At the GGA-PBE level, InScO3 (R-3) shows a computed bandgap energy of 3.33 eV.
At the DFT-LDA level, a neutral Sb-on-Ga antisite (next to 4 As) in Ga2AsSb (R3m) (32-atom cell, from the pure elements) (remark: doubtful: it includes the strain energy of another functional's geometry) shows an E_form of 1.91 eV.
At the PET-MAD-S 1.6 (machine-learned potential) level, S substituting for As (next to 4 Ga) in InGa2As3 (Cm) (under +0.8% of biaxial strain in the (10-10) plane ({211} on the underlying cubic axes), 1 in 12) shows a substitution energy of -0.11 eV.
At the PBE+D3(BJ) level, Ta2PdN3Br3 (Cm) shows an a of 12.25 Å, a unit-cell edge length b of 3.220 Å and a lattice parameter c of 8.904 Å.
At the GGA-PBE level, S on the N site (site 8 of 8) in GeSn2N4 (Pm) (1-in-16 replacement) shows an a of 8.797 Å, a unit-cell edge length b of 3.398 Å, a lattice parameter c of 8.625 Å, a mean dopant-site bond length (CN = 3) of 2.458 Å and a relative change in volume per atom of 4.706 %.
At the rev-vdW-DF2 level, the (001) surface of tetragonal WSi2 (I4/mmm) (3.9 Å film) shows a WF of 4.66 eV. In the lab, WSi2 (I4/mmm) shows a work function of 4.7 eV (300 K).
According to PET-MAD-S 1.6+D3(BJ) (machine-learned potential), neutral S on the Se site (site 5 of 5) in ordered W0.25Mo0.75S0.75Se1.25 (P3m1) (36-atom supercell, elemental reference states) has an E_form of -0.51 eV.
According to HSEsol, a neutral S-site vacancy (next to 4 Al) in Al4InCuS8 (R3m) (periodic cell with 28 atoms) has a computed maximum gap around the Fermi energy of 0.750 eV and a computed energy gap between occupied and unoccupied states of 0.750 eV.